Simulation summary

Calculations on the reaction O-[C2H6ClSi]* + MoCl5 → O-MoCl4* + [C2H6ClSi]Cl at a full inhibitor layer of dichlorodimethylsilane (bound by SiMe2Cl2 + H* → SiC2H6Cl* + HCl; 2.8 per nm²), less one molecule per cell, on amorphous SiO2 surface bearing 4.1 OH groups per nm² (10 Pa gas pressure, 1.45 nm² cell) with transition-state theory on r2SCAN+rVV10 (remark: not checked against measurements; from a constrained structure, not a true saddle; one patch of a glass that a learned potential made; the slab has a lower form; the true top may be higher; with estimated vibrations) yield a log10 of the net rate per site in s⁻¹, ignoring competing reactions (250 °C) of -7.0, a log10 of the net rate per site in s⁻¹, ignoring competing reactions (400 °C) of -5.7 and a log10 of the net rate per site in s⁻¹, ignoring competing reactions (550 °C) of -4.9.